tetragonal Pt3La2Ca (P4/mmm, No. 123) was studied in PET-OMat-S (machine-learned potential), where its highest zone-centre vibration of the computed cell equals 197.3 cm⁻¹.